1. hydroxylated α-cristobalite SiO2(101) (single silanols, 4.9 OH/nm²), adsorbed product of the step O-Si(SiCl3)Cl2* + H → O-Si(SiCl3)Cl* + HCl (earlier: Si2Cl6 binds at O-H and loses Cl as HCl; SiCl3 = trichlorosilyl), surface concentration Γ = 0.61 nm⁻²: r2SCAN on r2SCAN+rVV10 geometries (remark: the product may have lower forms) change in the vacuum energy level from the adsorbate-free to the adsorbate-covered surface -0.05 eV
2. amorphous Al2O3 with 7.2 F atoms/nm², intact adsorbed AlCl3, surface concentration Γ = 0.90 nm⁻²: r2SCAN on r2SCAN+rVV10 geometries (remark: one small patch, and a learned potential made the glass; the surface is metastable, as it has a lower form; a bond of the surface opens) change in the vacuum energy level from the adsorbate-free to the adsorbate-covered surface 0.54 eV
3. clean β-Si3N4(0001) surface, reacted HF (split into F (on Si) and H (on N)), surface concentration Γ = 0.67 nm⁻²: r2SCAN on r2SCAN+rVV10 geometries (remark: the surface is metastable, as it has a lower form; other products may be lower) change in the vacuum energy level from the adsorbate-free to the adsorbate-covered surface 0.00 eV
4. Si(100)-(2×1):H with H–Si–Si–H dimers, reacted SiH2 (inserted into a surface Si-Si bond), surface concentration Γ = 0.85 nm⁻²: r2SCAN on r2SCAN+rVV10 geometries (remark: other products may be lower) change in the vacuum energy level from the adsorbate-free to the adsorbate-covered surface -0.01 eV
5. bare amorphous InGaZnO4, reacted HBr (split into Br (on Zn) and H (on O)), coverage 0.86 per nm²: r2SCAN on r2SCAN+rVV10 geometries (remark: one small patch, and a learned potential made the glass; other products may be lower) change in the vacuum energy level from the adsorbate-free to the adsorbate-covered surface -0.12 eV
6. hydroxylated monoclinic HfO2 (-111) facet with 2.3 terminal OH and 2.3 μ-OH groups per nm², intact adsorbed iPrOH, surface concentration Γ = 0.76 nm⁻²: r2SCAN on r2SCAN+rVV10 geometries change in the vacuum energy level from the adsorbate-free to the adsorbate-covered surface -0.47 eV